Si-on-Al substitutional defect near the amorphous Al₂O₃/amorphous SiO₂ heterointerface, 4-coordinated site (all O) in amorphous Al₂O₃, 1.0 Å away from interface 2 by DFT-HSE06 (remark: one site in one model; one charge is only metastable; the glass itself may hold the carrier; this method missed its lab check; includes rebonding) -> ε_vert(0→+1) − E_VBM(a-Al₂O₃) 2.73 eV, Franck-Condon shift in the final state of the 0 → +1 charge transition 3.10 eV, mass-weighted atomic displacement on charge capture or emission, ΔQ (+1/0) 10.5 amu^½ Å